Formula  Space group  System  Method  Remark  Result
Cr3Ge  Pm-3n  Pt substituting for Ge, 1 in 8  HSE03  -  density of states within about 0.4 eV of the Fermi energy 0.577 states/eV per atom
Nb$_{3}$Ru  Fm$\bar{3}$m  -  r2SCAN+D3(BJ)-ATM  doubtful: the k-mesh, or the interpolation on it, may be too coarse  density of states within about 0.4 eV of the Fermi energy 0.588 states/eV per atom
Sc$_{2}$AuAl$_{3}$  P6$_{3}$/mmc  -  BEEF-vdW  -  density of states within about 0.4 eV of the Fermi energy 0.786 states/eV per atom
MoVS$_{3}$Se  P3m1  neutral molybdenum vacancy (next to 3 S and 3 Se), 36-atom simulation cell  HSE06+D3(BJ)  -  density of states within about 0.4 eV of the Fermi energy 0.151 states/eV per atom; electron spin polarization in an energy window around E$_{F}$ 20.40 %; net spin magnetization integrated over the cell 6.324 μ_B; largest atomic spin magnetic moment 1.122 μ_B
Hf1 S2 Ta1 Te2  P3m1  -  r2SCAN+D3(BJ)  -  density of states within about 0.4 eV of the Fermi energy 0.431 states/eV per atom
InSnSb$_{2}$  R$\bar{3}$m  gallium-on-indium substitution, 1 of 7 replaced  HISS  -  density of states within about 0.4 eV of the Fermi energy 0.426 states/eV per atom
Sn$_{7}$Ge$_{2}$Si$_{5}$  R3m  -  rev-vdW-DF2  -  density of states within about 0.4 eV of the Fermi energy 0.097 states/eV per atom
Pt$_{2}$Al$_{3}$  P$\bar{3}$m1  -  rMS-RPBEl  -  density of states within about 0.4 eV of the Fermi energy 0.184 states/eV per atom
Ta$_{3}$WO$_{6}$  R3  zirconium-on-tantalum substitution (site 3 of 3), 1 of 12 replaced  LDA  -  density of states within about 0.4 eV of the Fermi energy 0.369 states/eV per atom
SrGe$_{2}$P$_{2}$  R$\bar{3}$m  sulfur-on-phosphorus substitution, 1 of 14 replaced  HSE06  -  density of states within about 0.4 eV of the Fermi energy 0.165 states/eV per atom
Nb$_{3}$B$_{4}$  C2/m  tantalum-on-niobium substitution (7-fold site), 1 of 15 replaced  r2SCAN+SOC  -  density of states within about 0.4 eV of the Fermi energy 0.285 states/eV per atom
Ca$_{2}$Ag$_{7}$AuP$_{4}$  Pm  -  HSE06  -  density of states within about 0.4 eV of the Fermi energy 0.102 states/eV per atom
Pt$_{4}$Cu$_{5}$Al  P$\bar{1}$  cadmium-on-copper substitution (next to 2 Al, 6 Cu and 4 Pt), 1 of 15 replaced  HISS  -  density of states within about 0.4 eV of the Fermi energy 0.203 states/eV per atom
Ti5Ge3  P63/mcm  Pt substituting for Ge, 1 in 12  r2SCAN+SOC  -  density of states within about 0.4 eV of the Fermi energy 0.731 states/eV per atom
Pt3S2Se2Te2  P3m1  neutral S vacancy (site 1 of 2), 36-atom cell  r2SCAN  -  density of states within about 0.4 eV of the Fermi energy 0.320 states/eV per atom
NbW$_{3}$Mo$_{2}$  P4/mmm  neutral molybdenum vacancy, 24-atom simulation cell  optB88-vdW  -  density of states within about 0.4 eV of the Fermi energy 0.599 states/eV per atom
Ba2TaRuO6  Fm-3m  Nb substituting for Ta, 1 in 4  LDA  -  density of states within about 0.4 eV of the Fermi energy 0.429 states/eV per atom; electron spin polarization in an energy window around E$_{F}$ -7.26 %; net spin magnetization integrated over the cell 0.836 μ_B; largest atomic spin magnetic moment 0.168 μ_B
YNb2Pd9  P4/mmm  -  AM05  -  density of states within about 0.4 eV of the Fermi energy 0.924 states/eV per atom
TiNb$_{5}$  C2/m  -  r2SCAN  -  density of states within about 0.4 eV of the Fermi energy 1.409 states/eV per atom
TaW  P4/nmm  -  HSE06  -  density of states within about 0.4 eV of the Fermi energy 0.582 states/eV per atom
Ca$_{5}$Au$_{2}$Sn  Fmmm  platinum-on-gold substitution, 1 of 8 replaced  PBEsol  -  density of states within about 0.4 eV of the Fermi energy 0.654 states/eV per atom
BaGa3Al4  P4/mmm  -  r2SCAN+SOC  doubtful  density of states within about 0.4 eV of the Fermi energy 0.234 states/eV per atom
TiMo$_{7}$  P4/mmm  neutral molybdenum vacancy (site 3 of 4), 32-atom simulation cell  HSE12s  -  density of states within about 0.4 eV of the Fermi energy 0.572 states/eV per atom
Mo$_{4}$Co$_{3}$  P6/mmm  -  HSE06  -  density of states within about 0.4 eV of the Fermi energy 0.638 states/eV per atom; Voigt–Reuss–Hill shear modulus 82.32 GPa; Young's modulus E in the Hill approximation 225.9 GPa; elastic stiffness c11 392.2 GPa; elastic stiffness c12 335.9 GPa; elastic stiffness c13 143.7 GPa